SrIr2Zn3 (P6/mmm) by r²SCAN => resistivity times mean free path along worst axis 33.4 ×10⁻¹⁶ Ω m²
Bi2Po2S (R-3m) by r2SCAN+rVV10 => field gradient Vzz (S) -0.53 ×10²¹ V/m², field gradient's asymmetry (S) 0.00, quadrupole coupling size (S) 0.898 MHz, highest NQR line (S) 0.449 MHz
tetragonal LiHg<sub>2</sub>AlS<sub>4</sub> (I-4) by r²SCAN => hole mass (in the ab plane) 1.5 m_e, hole mass (along c) 1.4 m_e
Ba2Pd4ZnGe3 (P-4m2) by r²SCAN => absorption of a small sphere in water (400 to 700 nm) 32 μm²/μm³, absorption of a small sphere in water (700 to 1350 nm) 6.0 μm²/μm³